First-principles data

* BiSb₃O₄Br₄, Sn on the Sb site (SnSb) (site 2 of 2) in a sheet, substituted fraction x = 1/6: r²SCAN (remark: doubtful) valence band maximum below the vacuum level 6.24 eV
* quartz-type GeO₂(0001), film thickness 11.4 Å: SCAN valence band maximum below the vacuum level 8.72 eV
* HfS3, sheet: SCAN valence band maximum below the vacuum level 6.19 eV
* CdHgSTe(11-20) (R3m), film thickness 6.6 Å: LDA valence band maximum below the vacuum level 5.56 eV
* ordered GaTe₀.₅Se₀.₅ (P3m1), isolated sheet, 1-layer slab: r2SCAN+D3(BJ) (remark: doubtful) valence band maximum below the vacuum level 5.72 eV
* K₄ZnP₂(11-20) (R-3m), film thickness 5.7 Å: LAK valence band maximum below the vacuum level 2.18 eV
* ordered InP₀.₆Sb₀.₄(100) (I-4m2), film thickness 4.3 Å: PBE+D3 valence band maximum below the vacuum level 4.62 eV
* LiNO2 (Imm2), (100) surface, 9.9 Å film: HSE06@PBE valence band maximum below the vacuum level 7.67 eV